Calculated properties

Compound  Case  Theory  Remark  pre-modification mean Bader charge of surface O that becomes bonded to 1 added H [e]  q_O from Bader analysis, averaged over surface O with 1 bonded added H, after modification [e]  Mean interatomic distance, prior to modification, along the O–Ti back bonds that stay intact, for surface O binding 1 added H [Å]  Final mean length of surviving O–Ti back bonds at surface O coordinated by 1 added H [Å]
initially bare anatase TiO2(001), after adsorbing 1.6 HF per nm²  1.28 nm² cell  r2SCAN+rVV10  a rebuilt layer, which a real surface needn't reach; the starting surface has a lower form  -1.10  -1.13  1.742  1.759